Computed values

According to HSE06, NaCdF3 (Pm-3m, cubic) has an onset energy of strong light absorption (abs. coeff. 10/μm) of 6.663 eV, a R at 589 nm of 2.232 %, a RI at 589 nm of 1.351, an imaginary refractive index (589 nm) of 0.000, a RI at 193 nm of 1.608 and an imaginary refractive index (193 nm) of 0.022.
According to r2SCAN, MgPbP2 (I-42d, tetragonal) (under uniaxial strain of +2.4% in the [001] direction, other dimensions fixed) has an onset energy of strong light absorption (abs. coeff. 10/μm) of 1.456 eV, a R at 589 nm of 34.81 %, a RI at 589 nm of 3.118, an imaginary refractive index (589 nm) of 1.475, a RI at 193 nm of 1.520 and an imaginary refractive index (193 nm) of 2.138.
At the r2SCAN level, Sr3WS6 (C2/m, monoclinic) shows an onset energy of strong light absorption (abs. coeff. 10/μm) of 1.030 eV, a R at 589 nm of 31.63 %, a RI at 589 nm of 1.898, an imaginary refractive index (589 nm) of 1.645, a RI at 193 nm of 2.408 and an imaginary refractive index (193 nm) of 1.585.
At the PBEsol level, YLuTa2N4O2 (Fmm2) shows an onset energy of strong light absorption (abs. coeff. 10/μm) of 1.694 eV, a R at 589 nm of 33.60 %, a RI at 589 nm of 3.586, an imaginary refractive index (589 nm) of 0.755, a RI at 193 nm of 2.061 and an imaginary refractive index (193 nm) of 1.589.
At the r2SCAN0 level, CuAlSnSe4 (I-4, tetragonal) shows an onset energy of strong light absorption (abs. coeff. 10/μm) of 3.121 eV, a R at 589 nm of 21.29 %, a RI at 589 nm of 2.713, an imaginary refractive index (589 nm) of 0.000, a RI at 193 nm of 2.634 and an imaginary refractive index (193 nm) of 1.438.
According to r2SCAN, LiNbCoAl (F-43m) (-2.4% uniaxial strain along [110], other dimensions held) has an onset energy of strong light absorption (abs. coeff. 10/μm) of 1.430 eV, a R at 589 nm of 66.76 %, a RI at 589 nm of 7.181, an imaginary refractive index (589 nm) of 4.414, a RI at 193 nm of 1.862 and an imaginary refractive index (193 nm) of 1.849.
According to SCAN, CsK2TlCl4 (P2/m, monoclinic) (biaxially strained by +1.5% in the (010) plane) has an onset energy of strong light absorption (abs. coeff. 10/μm) of 4.812 eV, a R at 589 nm of 7.383 %, a RI at 589 nm of 1.746, an imaginary refractive index (589 nm) of 0.000, a RI at 193 nm of 1.461 and an imaginary refractive index (193 nm) of 0.639.
According to r2SCAN, ordered Cs0.5K0.5CaSb (P4mm, tetragonal) has an onset energy of strong light absorption (abs. coeff. 10/μm) of 2.379 eV, a R at 589 nm of 27.29 %, a RI at 589 nm of 3.186, an imaginary refractive index (589 nm) of 0.072, a RI at 193 nm of 1.029 and an imaginary refractive index (193 nm) of 1.280.
According to r2SCAN, Rb2VSeCl5 (I4mm, tetragonal) (using the Rb2NbSeCl5 cell parameters) has an onset energy of strong light absorption (abs. coeff. 10/μm) of 1.732 eV, a R at 589 nm of 27.06 %, a RI at 589 nm of 2.554, an imaginary refractive index (589 nm) of 1.172, a RI at 193 nm of 1.246 and an imaginary refractive index (193 nm) of 0.339.
According to B3LYP, Mg2Ge5ZnO8 (P4mm) (at 0.5 GPa) has an onset energy of strong light absorption (abs. coeff. 10/μm) of 4.279 eV, a R at 589 nm of 15.14 %, a RI at 589 nm of 2.274, an imaginary refractive index (589 nm) of 0.000, a RI at 193 nm of 2.538 and an imaginary refractive index (193 nm) of 1.345.
At the PBEsol level, CuNbO3 (R-3) shows an onset energy of strong light absorption (abs. coeff. 10/μm) of 1.355 eV, a R at 589 nm of 42.20 %, a RI at 589 nm of 3.166, an imaginary refractive index (589 nm) of 2.134, a RI at 193 nm of 1.952 and an imaginary refractive index (193 nm) of 1.118.
According to LAK, Ba3Ga3Si2SbO14 (P321, trigonal) has an onset energy of strong light absorption (abs. coeff. 10/μm) of 5.381 eV, a R at 589 nm of 8.009 %, a RI at 589 nm of 1.789, an imaginary refractive index (589 nm) of 0.000, a RI at 193 nm of 2.019 and an imaginary refractive index (193 nm) of 0.189.
At the mBJ level, zincblende magnesium selenide (F-43m, cubic) ((001) plane strained biaxially by +3%, remaining dimensions unchanged) shows an onset energy of strong light absorption (abs. coeff. 10/μm) of 4.762 eV, a R at 589 nm of 12.09 %, a RI at 589 nm of 2.066, an imaginary refractive index (589 nm) of 0.000, a RI at 193 nm of 2.381 and an imaginary refractive index (193 nm) of 1.945. Measurements on unstrained MgSe (rock salt, Fm-3m) find a refractive index of 2.44 (at 589 nm).
According to r2SCAN, ordered ZrAuAl0.25Ga0.75 (P-43m, cubic) (remark: doubtful: the k-mesh, or the interpolation on it, may be too coarse) has an onset energy of strong light absorption (abs. coeff. 10/μm) of 1.125 eV.
According to GAM, NaZrPO5 (C2/c) (+3.6% biaxial strain in the (001) plane) has an onset energy of strong light absorption (abs. coeff. 10/μm) of 4.411 eV, a R at 589 nm of 9.574 %, a RI at 589 nm of 1.896, an imaginary refractive index (589 nm) of 0.000 and a RI at 193 nm of 1.685.
According to HSE06, LaBiIn2O6 (Pmn21) (+1% biaxial strain in the (010) plane) has an onset energy of strong light absorption (abs. coeff. 10/μm) of 4.484 eV, a R at 589 nm of 15.98 %, a RI at 589 nm of 2.332, an imaginary refractive index (589 nm) of 0.000, a RI at 193 nm of 2.522 and an imaginary refractive index (193 nm) of 1.270.